Within v2-sregTM, the point defect V_Sn^{0} (next to 6 Cu and 2 Ni) in rhombohedral AgCuNiSn (space group R-3m, no. 166) (supercell of 32 atoms) is found to have a density of states within about 0.4 eV of the Fermi level of 0.419 states/eV per atom. Within hybrid DFT (HSE06), the point defect C_B in rhombohedral Sr2Pt6BSb (space group R-3m, no. 166) (on 1 of 4 sublattice sites) (remark: doubtful) is found to have a density of states within about 0.4 eV of the Fermi level of 0.267 states/eV per atom. Within rev-vdW-DF2, Ti substituting for Zr in 1T-ZrTe2 (space group P-3m1) (11.1% Ti) is found to have a density of states within about 0.4 eV of the Fermi level of 0.370 states/eV per atom. Within hybrid DFT (HSE06), the point defect Ni_Bi in alpha-Bi (on 1 of 32 sublattice sites) is found to have a density of states within about 0.4 eV of the Fermi level of 0.255 states/eV per atom.